DFT results

A15 IrMo₃ (uniaxial [111] strain of -1%) was studied in HSE06 (remark: without LO-TO splitting), where its maximum zone-center phonon frequency (no LO-TO splitting) equals 219 1/cm.
CuCaSrBa₂ (P4/mmm) was studied in PBEsol (remark: without LO-TO splitting), where its maximum zone-center phonon frequency (no LO-TO splitting) equals 184 1/cm.
Ag₂GeS₃ (Cc) (+1% biaxial strain in (010), no Poisson relaxation) was studied in PBEsol (remark: without LO-TO splitting), where its maximum zone-center phonon frequency (no LO-TO splitting) equals 392 1/cm.
Within SevenNet-l3i5+D3(BJ) (machine-learned potential), Ga₂CdGeO₆ (P3̄m1) (remark: without LO-TO splitting) is found to have a maximum zone-center phonon frequency (no LO-TO splitting) of 752 1/cm.
Within PET-OMAD-S+D3(BJ) (machine-learned potential), SbAsS₃ (Pmn2₁) (remark: without LO-TO splitting) is found to have a maximum zone-center phonon frequency (no LO-TO splitting) of 352 1/cm.
Within PBEsol, PbSi₃Ge₄ (R3m) (remark: without LO-TO splitting) is found to have a maximum zone-center phonon frequency (no LO-TO splitting) of 378 1/cm.
ordered ZnS₀.₄Se₀.₆ (Imm2) was studied in r2SCAN (remark: without LO-TO splitting), where its maximum zone-center phonon frequency (no LO-TO splitting) equals 327 1/cm.
Within PBEsol, PbHf₄Ge (I422) (remark: without LO-TO splitting) is found to have a maximum zone-center phonon frequency (no LO-TO splitting) of 245 1/cm.
CuBa₂ (I4/mmm) was studied in rev-vdW-DF2 (remark: without LO-TO splitting), where its maximum zone-center phonon frequency (no LO-TO splitting) equals 98 1/cm.
InSrCsBr₆ (P312) (lattice fixed to that of CsSrInCl₆) was studied in r2SCAN (remark: without LO-TO splitting), where its maximum zone-center phonon frequency (no LO-TO splitting) equals 203 1/cm.
Within PET-OMat-S (machine-learned potential), rock-salt VC (remark: without LO-TO splitting) is found to have a maximum zone-center phonon frequency (no LO-TO splitting) of 562 1/cm.
Ge3SeS5 (R3) was studied in HSE06+D3(BJ) (remark: without LO-TO splitting), where its maximum zone-center phonon frequency (no LO-TO splitting) equals 405 1/cm.
AuCa₂P (Fm3̄m) was studied in PBEsol (remark: without LO-TO splitting), where its maximum zone-center phonon frequency (no LO-TO splitting) equals 201 1/cm.
CuAgF₆ (P312) was studied in PET-OMat-S (machine-learned potential) (remark: without LO-TO splitting), where its maximum zone-center phonon frequency (no LO-TO splitting) equals 474 1/cm.
ScAgMgTe₃ (Cm) was studied in PET-OMat-S (machine-learned potential) (remark: without LO-TO splitting), where its maximum zone-center phonon frequency (no LO-TO splitting) equals 243 1/cm.
GaSnAgF₆ (P312) was studied in PET-MAD-S 1.6 (machine-learned potential) (remark: without LO-TO splitting), where its maximum zone-center phonon frequency (no LO-TO splitting) equals 517 1/cm.
Within HSE06, CaMgAu2Sn (I-4m2) (on the lattice of SrMgAu2Sn) (remark: without LO-TO splitting) is found to have a maximum zone-center phonon frequency (no LO-TO splitting) of 214 1/cm.
MgBaAsBr (P4/nmm) (under biaxial strain of +2% in the (110) plane) was studied in vdW-DF3-opt1 (remark: without LO-TO splitting), where its maximum zone-center phonon frequency (no LO-TO splitting) equals 261 1/cm.
Rb2ZrCl6 (R-3) (+3.6% biaxial strain in the (11-20) plane) was studied in vdW-DF-cx (remark: doubtful; without LO-TO splitting), where its maximum zone-center phonon frequency (no LO-TO splitting) equals 327 1/cm.
Within PET-OMat-S (machine-learned potential), Sn₂CdPbTe₄ (P2/m) (-2.4% [001] uniaxial strain, lateral dimensions fixed) (remark: without LO-TO splitting) is found to have a maximum zone-center phonon frequency (no LO-TO splitting) of 115 1/cm.
PdTi (Pmma) (lattice fixed to that of TiAg) was studied in r2SCAN (remark: without LO-TO splitting), where its maximum zone-center phonon frequency (no LO-TO splitting) equals 185 1/cm.
Ti2GaN (R3m) was studied in MACE-MPA-0 (machine-learned potential) (remark: without LO-TO splitting), where its maximum zone-center phonon frequency (no LO-TO splitting) equals 513 1/cm.
Within r2SCAN, NbCuNi6 (Cmmm) (at 2 GPa) (remark: without LO-TO splitting) is found to have a maximum zone-center phonon frequency (no LO-TO splitting) of 281 1/cm.
W₂NbS₄ (C2/m) was studied in PET-OMat-S (machine-learned potential) (remark: without LO-TO splitting), where its maximum zone-center phonon frequency (no LO-TO splitting) equals 394 1/cm.